ωB97M-V/C-PCM//B3LYP-D4 predicts that Ge–O rupture in Ge(GeH₃)₃–OGeH₃ by H₃PO₄ in aqueous medium (cluster model, native GeOx) (plus 3 explicit H2O, etchant conc. 1 M, proceeding directly with no adduct on a path other than the lowest found) (remark: this method missed its lab check) has a Δ‡G at 25 °C (greatest increase from the reactants or any preceding local minimum) of 80.7 kJ mol⁻¹.
ωB97M-V/SMD//B3LYP-D4 gives the aqueous cleavage of the Si-N bond of Si(NH2)F2-NHSiH3 (a cluster model of silicon nitride) by H3PO4 with H3O⁺ (3 further explicit waters, etchant at 1 mol/L, its parts already together, an alternative to the lowest path found, associative path) (remark: this method missed its lab check; ωB97M-V's Si-N barriers are far below those from measured etch rates) a Δ‡G at 25 °C (greatest increase from the reactants or any preceding local minimum) of 54.3 kJ mol⁻¹.
r2SCAN-D4/SMD//B3LYP-D4 predicts that the Si–N bond-breaking reaction of Si(OH)₂F-NHSiH₃ (a cluster representing silicon nitride) with F⁻ and NH₄⁺ in water (3 more waters included explicitly, 1 mol dm⁻³ etchant with its components already associated, proceeds associatively) (remark: this method missed its lab check; ωB97M-V's Si-N barriers are far below those from measured etch rates) has a Δ‡G at 25 °C (greatest increase from the reactants or any preceding local minimum) of 21.6 kJ mol⁻¹ and a log10 k (Eyring, per bond, k in s⁻¹, 25 °C, 1 M preassociated etchant) of 9.0.
PBE0-D3(BJ)/SMD//B3LYP-D4 predicts that the oxidative attack of H₂O₂ together with HF on the Si–Si bond of the silicon model cluster SiH₂(OH)-SiH₃ in water (3 additional explicit waters, 1 M preassociated etchant, alternative (not the lowest) path, multistep oxidation) (remark: this method missed its lab check) has a Δ‡G at 25 °C (greatest increase from the reactants or any preceding local minimum) of 87.9 kJ mol⁻¹.
LC-ωPBE-D3(BJ)/SMD//B3LYP-D4 gives the aqueous oxidation of the In-As bond of InCl2(H2O)-AsH2 (a cluster model of InAs) by H2O2 (3 further explicit waters, etchant at 1 mol/L, an alternative to the lowest path found, one-step oxidation) (remark: this method missed its lab check; a closed shell was kept, though an open one is lower; the metal has fewer neighbors than in many solids, so may react far more easily than its film; the metal may hold too few waters; ωB97M-V's barriers on metals are below measured ones) a Δ‡G at 25 °C (greatest increase from the reactants or any preceding local minimum) of 157.7 kJ mol⁻¹.
ωB97M-V/SMD//B3LYP-D4 gives the aqueous oxidation of the Ge-H bond in GeH₃-H by H₂O₂ with NH₃ (1 mol dm⁻³ preassociated etchant, 3 further water molecules treated explicitly, oxidation in one elementary step) (remark: this method missed its lab check; B3LYP-D4 and ωB97M-V disagree, so the saddle may be misplaced; probably too high, as this functional overestimates saddles with a long O-O bond; ωB97M-V's barriers for Ge and SiGe are far above those from measured etch rates) a Δ‡G at 25 °C (greatest increase from the reactants or any preceding local minimum) of 164.0 kJ mol⁻¹ and a log10 k (Eyring, per bond, k in s⁻¹, 25 °C, 1 M preassociated etchant) of -15.9.
DLPNO-CCSD(T)/CBS//B3LYP-D4 plus ωB97M-V/SMD solvation gives Si–O bond cleavage in Si(OSiH₃)(OH)₂-OH (SiO₂ cluster model) by HO₂⁻ in aqueous solution with the anion's O–O bond left intact (1 M etchant, 3 more waters treated explicitly, associative channel) (remark: this method missed its lab check) a Δ‡G at 25 °C (greatest increase from the reactants or any preceding local minimum) of 76.4 kJ mol⁻¹ and a common logarithm of the transition-state theory (TST) rate per bond per second in 1 molar etchant at 25 °C of -0.6.
r2SCAN-D4/SMD//B3LYP-D4 gives Ti-N bond rupture in aqueous solution for the cluster TiF₃-NH₂ (model of the oxidized Ti nitride surface) attacked by HO₂⁻ with its O-O bond left intact (extra explicit waters: 3, etchant: 1 M, path: new group binds to the metal first) (remark: this method missed its lab check; the metal has fewer neighbors than in many solids, so may react far more easily than its film; the metal may hold too few waters; ωB97M-V's barriers on metals are below measured ones) a Δ‡G at 25 °C (greatest increase from the reactants or any preceding local minimum) of 31.2 kJ mol⁻¹ and a common logarithm of the transition-state theory (TST) rate per bond per second in 1 molar etchant at 25 °C of 7.3.